First-principles data

Crystal & Symmetry & Functional & Shortest distance from In to its first shell of neighbours [Å] & Longest distance from In to its first shell of neighbours [Å] \\
\hline
InSbS4 & P2/m & HSE06+D3 & 2.596 & 2.639 \\
In4BAs2PSb2 & No. 8 & DFT (r2SCAN) & 2.551 & 2.840 \\
wolframite-type InVO4 & P2/c & DFT (r2SCAN) & 2.080 & 2.298 \\
YScIn2N4 & C2/m & DFT (r2SCAN) & 2.299 & 2.430 \\
wolframite indium tantalate & - & hybrid DFT (HSE06) & 2.129 & 2.232 \\
InSbTe4 & C2/m & DFT (PBEsol) & 2.991 & 3.037 \\
ordered In0.5Ga0.5As & No. 8 & DFT (r2SCAN) & 2.597 & 2.651 \\
Rb2TlInO4 & No. 10 & DFT (r2SCAN) & 2.228 & 2.251 \\
In2Ga2AsP2Sb & No. 3 & DFT (r2SCAN) & 2.572 & 2.730 \\